Calculated properties

With r2SCAN+rVV10, we obtain for Al/La-doped GeO2 glass (10 cation % Al and 5 cation % La) (remark: a learned potential made the glass; this method failed its lab check; its conductivities tend to be low) a k_AF (T = 100 K) of 0.368 W/(m K), a k_AF (T = 150 K) of 0.469 W/(m K), a k_AF (T = 200 K) of 0.531 W/(m K), a k_AF (T = 250 K) of 0.573 W/(m K), a k_AF (T = 400 K) of 0.645 W/(m K) and a k_AF (T = 500 K) of 0.670 W/(m K). With r2SCAN+rVV10, we obtain for P-doped SiO2 glass (19 cation % P) (remark: a learned potential made the glass; this method failed its lab check; its conductivities tend to be low) a k_AF (T = 600 K) of 1.04 W/(m K). Calculations on amorphous Si83N10H7 at 2.191 g/cm³ with r2SCAN+rVV10 (remark: a learned potential made the glass; this method failed its lab check; its conductivities tend to be low) yield a k_AF (T = 600 K) of 0.726 W/(m K). With r2SCAN+rVV10, we obtain for amorphous Si52La25Ba23 oxide (remark: a learned potential made the glass; this method failed its lab check; its conductivities tend to be low) a k_AF (T = 600 K) of 0.598 W/(m K). Calculations on Al-Ge-Si-Ga-O glass (cation ratio Al:Ge:Si:Ga = 43:42:10:5) with r2SCAN+rVV10 (remark: a learned potential made the glass; this method failed its lab check; its conductivities tend to be low) yield a k_AF (T = 100 K) of 0.412 W/(m K), a k_AF (T = 150 K) of 0.570 W/(m K), a k_AF (T = 200 K) of 0.678 W/(m K), a k_AF (T = 250 K) of 0.755 W/(m K), a k_AF (T = 400 K) of 0.885 W/(m K) and a k_AF (T = 500 K) of 0.928 W/(m K). With r2SCAN+rVV10, we obtain for La-doped ZrO2 glass (7 cation % La) (remark: a learned potential made the glass; this method failed its lab check; its conductivities tend to be low) a k_AF (T = 100 K) of 0.486 W/(m K), a k_AF (T = 150 K) of 0.697 W/(m K), a k_AF (T = 200 K) of 0.846 W/(m K), a k_AF (T = 250 K) of 0.949 W/(m K), a k_AF (T = 400 K) of 1.11 W/(m K) and a k_AF (T = 500 K) of 1.15 W/(m K). With r2SCAN+rVV10, we obtain for Zr-Ta-Hf-O glass (cation ratio Zr:Ta:Hf = 62:24:14) (remark: a learned potential made the glass; this method failed its lab check; its conductivities tend to be low) a k_AF (T = 600 K) of 1.09 W/(m K). Calculations on amorphous Sb30Se70 with r2SCAN+rVV10 (remark: a learned potential made the glass; this method failed its lab check; its conductivities tend to be low) yield a k_AF (T = 100 K) of 0.142 W/(m K), a k_AF (T = 150 K) of 0.150 W/(m K), a k_AF (T = 200 K) of 0.154 W/(m K), a k_AF (T = 250 K) of 0.155 W/(m K), a k_AF (T = 400 K) of 0.157 W/(m K) and a k_AF (T = 500 K) of 0.158 W/(m K). Calculations on amorphous As44Ga20Se36 with r2SCAN+rVV10 (remark: a learned potential made the glass; this method failed its lab check; its conductivities tend to be low) yield a k_AF (T = 600 K) of 0.177 W/(m K). Calculations on ITZO glass (Sn:Zn:In = 38:36:26) with r2SCAN+rVV10 (remark: a learned potential made the glass; this method failed its lab check; its conductivities tend to be low) yield a k_AF (T = 600 K) of 0.918 W/(m K). With r2SCAN+rVV10, we obtain for C:H glass (14 at.% H, 2.292 g/cc) (remark: a learned potential made the glass; this method failed its lab check; its conductivities tend to be low) a k_AF (T = 600 K) of 2.41 W/(m K). Calculations on Hf-Sr-Zr-O glass (cation ratio Hf:Sr:Zr = 51:30:19) with r2SCAN+rVV10 (remark: a learned potential made the glass; this method failed its lab check; its conductivities tend to be low) yield a k_AF (T = 600 K) of 0.821 W/(m K).